DFT results

compound  space group  system  functional  result
CuPt-ordered InGaAs2  R3m  +1% biaxial strain in the (0001) plane  PBE  volume per atom 27.1 Å³/atom
InScAsCl  R3m  at 4 GPa  rev-vdW-DF2  CBM effective mass 1.25 m0